Computed values

monoclinic Ba2SbNbO6 (C2/m, No. 12) was studied in hybrid DFT (HSE06) (remark: doubtful), where its hole eff. mass (directional harmonic avg.) equals 0.317 m₀.
tetragonal ZnGa2ZrN4 (I-4, No. 82) was studied in DFT (PBEsol) (remark: doubtful), where its hole eff. mass (directional harmonic avg.) equals 1.047 m₀.
Within HSEsol, monoclinic Na2Li4AcScP4 (C2/m, No. 12) is found to have a hole eff. mass (directional harmonic avg.) of 0.349 m₀, a polycrystalline shear modulus in the Voigt-Reuss-Hill approximation of 43.28 GPa, an aggregate Young's modulus Y (VRH) of 102.0 GPa, a highest zone-center phonon frequency of the computed cell of 480.5 cm-1, an excess enthalpy over a mechanical mixture of P-3m1 NaLi2AcP2 and P-3m1 NaLi2ScP2 of 56.84 meV/atom and a Hill-averaged Poisson ratio of 0.179.
Within DFT (r2SCAN), orthorhombic BeMgCd2Te2Se2 (Cmm2, No. 35) is found to have a hole eff. mass (directional harmonic avg.) of 0.363 m₀, a highest zone-center phonon frequency of the computed cell of 412.9 cm-1 and an excess enthalpy over a mechanical mixture of P-42m BeMgCd2Te4 and P-42m BeMgCd2Se4 of 20.82 meV/atom.
Within DFT (r2SCAN), Mg2ZrTi3O10 (Cm) (remark: doubtful) is found to have a hole eff. mass (directional harmonic avg.) of 3.723 m₀.
trigonal Ba2Mg2O2SeTe (P3m1, No. 156) was studied in DFT (r2SCAN), where its hole eff. mass (directional harmonic avg.) equals 0.530 m₀.
rhombohedral LiLuC2O6 (R-3, No. 148) was studied in r2SCAN+D4, where its hole eff. mass (directional harmonic avg.) equals 2.223 m₀.
MgZn5S2Te4 (Cm) was studied in HISS (remark: doubtful), where its hole eff. mass (directional harmonic avg.) equals 0.312 m₀.
Within DFT (LDA), orthorhombic Al4P3As (Amm2, No. 38) is found to have a hole eff. mass (directional harmonic avg.) of 0.321 m₀, a polycrystalline shear modulus in the Voigt-Reuss-Hill approximation of 47.62 GPa, an aggregate Young's modulus Y (VRH) of 120.4 GPa, a Hill-averaged Poisson ratio of 0.264 and a theoretical Vickers hardness (Hv, empirical model) of 7.191 GPa.
Within SOGGA, tetragonal KRb2CuO2 (I4/mmm, No. 139) (remark: doubtful) is found to have a hole eff. mass (directional harmonic avg.) of 2.663 m₀.
Within r2SCAN-L, orthorhombic Cu2GeS2Te (Imm2, No. 44) (remark: doubtful: the gap is so narrow that the bands may be inverted) is found to have a hole eff. mass (directional harmonic avg.) of 0.206 m₀.
Pb3SnO6 (R-3) was studied in v2-sregTM, where its hole eff. mass (directional harmonic avg.) equals 1.601 m₀.
Within DFT (LDA), rhombohedral Ba3ZnO4 (R-3c, No. 167) is found to have a hole eff. mass (directional harmonic avg.) of 0.952 m₀.
Within SCAN+rVV10, orthorhombic CaMg2SeS2 (Immm, No. 71) is found to have a hole eff. mass (directional harmonic avg.) of 0.498 m₀ and an excess enthalpy over a mechanical mixture of Immm CaMg2S3 and Immm CaMg2Se3 of 10.01 meV/atom.
orthorhombic ZnGa2SnN4 (Pmm2, No. 25) was studied in DFT (r2SCAN) (remark: doubtful: the gap is so narrow that the bands may be inverted), where its hole eff. mass (directional harmonic avg.) equals 0.821 m₀.
Within DFT (PBEsol), monoclinic Li2CdSiSeTe3 (Cm, No. 8) (remark: doubtful) is found to have a hole eff. mass (directional harmonic avg.) of 0.770 m₀.